Formula; Case; Theory; Remark; C_Q (e²qQ/h) of ¹¹⁵In [MHz]
amorphous InGaZnO4 (cooled at 270 K/ps); "In atom (bonded to 6 O; 3.57 Å from the defect) at interstitial H (charge -1; as H on metal; nearest metals Zn at 1.7 Å, In at 1.8 Å, Ga at 3.0 Å, Zn at 3.0 Å and Ga at 3.5 Å)"; HSE06 on r2SCAN geometries; "such values missed their lab check, which had only other elements; a learned potential made the glass; usually not the lowest form at this charge"; 241